DFT results

compound	space group	case	theory	remark	result
stannite Cu$_2$CdSnSe$_4$	I$\bar{4}$2m	uniaxial [100] strain of -3%	vdW-DF	-	energy relative to the unstrained cell 1.979 meV/atom; uniaxial stress, positive in tension -0.745 GPa
orthorhombic BAlN$_2$	Pca2$_1$	-1.5% (001) biaxial strain	r²SCAN	-	mean electron effective mass 0.53 m_e
trigonal Ta$_3$NbW$_2$C$_3$	P3m1	P3m1-type order, 12% pairs of dissimilar atoms	HSEsol	-	calculated band gap 0.00 eV
trigonal Pt$_3$SeS$_3$Te$_2$	P3m1	P3m1-type order, 17% pairs of dissimilar atoms	HSE06+D3(BJ)	-	density of states within about 0.4 eV of the Fermi level 0.174 states/eV per atom
rhombohedral NaUN$_4$	R$\bar{3}$m	-	MS-PBEl	-	volume 13.5 Å³/atom
BaRh3Zn2	P6/mmm	-	r²SCAN	-	formation energy -0.35 eV/atom
WMoCr2C2	Pm	-	SevenNet-l3i5 (machine-learned potential)	-	bulk modulus 282 GPa
Nb3VO6	P6322	-	MACE-MPA-0 (machine-learned potential)	without LO-TO splitting	highest zone-center phonon frequency 585 cm-1
rhombohedral SbAlO$_3$	R3m	-	HSE06	-	density 5.754 g/cm³; mean distance to the nearest neighbour 1.886 Å; lattice constant a 5.383 Å; lattice constant c 6.787 Å; mean distance from the Sb site to its 3 nearest neighbours 2.049 Å
Cu3Au-type Ni$_3$Sn	-	biaxially strained by +1% in the (001) plane, cell otherwise fixed	OFR2	-	mean Fermi velocity 1.441 10⁵ m/s; energy relative to the unstrained cell 2.929 meV/atom; mean in-plane stress, positive in tension 4.018 GPa
cubic Zn$_3$GeO	Pm$\bar{3}$m	-	MACE-MPA-0 (machine-learned potential)	-	volume 15.1 Å³/atom
cubic IrSn$_2$	Fm$\bar{3}$m	biaxially strained by +1.6% in the (001) plane, cell otherwise fixed	HSEsol	-	density of states within about 0.2 eV of the Fermi level 0.373 states/eV per atom; mean Fermi velocity 8.596 10⁵ m/s